Calculated properties

amorphous SiO2 with a surface OH density of 4.1 nm⁻², band of the N-C stretch of CH3 bonded to N (mixed with the C-C stretch of CH3 bonded to C; the lower in wavenumber of 2 such; 2 modes per cell) at the reacting site before the step O-H* + O-Hf(NEtMe)3* → (O)2Hf(NEtMe)2* + HNEtMe (earlier: Hf(NEtMe)4 binds at O-H and loses NEtMe as HNEtMe), lateral cell size 1.5 nm² | DFT (PBEsol) (remark: not checked against measurements; one small patch, and a learned potential made the glass) | infrared intensity (per cell, field normal to the surface): 26 km/mol
amorphous InGaZnO4, Zn atom (bonded to 4 O; 3.78 Å from the defect) at an O vacancy (charge 0; the missing O was bonded to 1 Ga and 3 Zn; nearest metals Zn at 1.7 Å, Zn at 1.8 Å, Ga at 1.8 Å, Zn at 2.6 Å and In at 3.4 Å) | HSE06 on r2SCAN geometries (remark: such values missed their lab check; a learned potential made the glass) | quadrupole coupling C_Q of ⁶⁷Zn: 27.6 MHz
thermal ALD of Ni2Si on Ni-terminated δ-Ni2Si(100) (axes b < a < c) from Ni(PF3)4, then SiH2Cl2, doses: 10 Pa for 2 s then 100 Pa for 10 s, with 5 s purges | a mean-field microkinetic model on optB88-vdW//rev-vdW-DF2 (worse than guessing on published processes) (remark: this model missed its lab check; growth from the precursor alone may be false; some by-products' volatility is assumed; self-limited growth, off the film's composition; growth that counts as self-limited may still rise with the dose) | net Ni growth per cycle (400 °C): 1.0 atoms/nm² | net Si growth per cycle (400 °C): 2.0 atoms/nm²
clean (100) facet of Cu, MoF6 adsorbed, lateral cell area: 1.01 nm² | transition-state theory on optB88-vdW//r2SCAN+rVV10 (remark: not checked against measurements) | Arrhenius activation energy of molecular desorption (250 °C): 1.27 eV | log10 of the rate constant of molecular desorption in s⁻¹ (150 °C): 0.1 | log10 of the rate constant of molecular desorption in s⁻¹ (250 °C): 3.0 | log10 of the rate constant of molecular desorption in s⁻¹ (350 °C): 4.9 | log10 of the rate constant of molecular desorption in s⁻¹ (450 °C): 6.3
HCO adsorbed on the Al/Sc termination of Al3Sc(111) | rev-vdW-DF2 | shortest bond from adsorbate C to surface Al: 1.96 Å | shortest bond from adsorbate C to surface Sc: 2.32 Å | shortest bond from adsorbate O to surface Al: 1.87 Å | shortest bond from adsorbate O to surface Sc: 2.18 Å | C-H bond length within the adsorbate: 1.10 Å | C-O bond length within the adsorbate: 1.40 Å
H-Si(110) surface with each top Si atom singly terminated, etch step (*Si)(*SiH)2SiBr + HF(g) → (*Si)(*SiH)SiBrF + *SiH2 (HF breaking the Si-Si chain bond), periodic slab with a lateral area of 1.25 nm² | HSE06-D3(BJ)//r2SCAN+rVV10 with a ωB97M-V cluster correction (remark: r2SCAN+rVV10 missed its lab check on barriers) | activation barrier (from the adsorbed state): 2.45 eV | transition-state energy (relative to the separated reactants): 2.24 eV | reverse barrier: 1.96 eV
unpassivated Ru(0001) surface, reaction Ti(NMe2)4 → Ti(NMe2)3* + NMe2* (dissociative adsorption), 1.01 nm² slab cell | r2SCAN+rVV10 | Bader charge of the reacting Ru atom at the transition state: -0.09 e | Bader charge of the reacting Ti atom at the transition state: 1.85 e | Bader charge of the reacting N atom at the transition state: -1.12 e
CaSi (#63), calcium-site vacancy (V_Ca) | r2SCAN meta-GGA (remark: not checked against measurements; uses lower magnetic states in which it wasn't relaxed) | migration volume (along b): 5.3 Å³ | Vineyard attempt frequency (along b): 10 THz | magnitude of the saddle's imaginary frequency (along b): 3.1 THz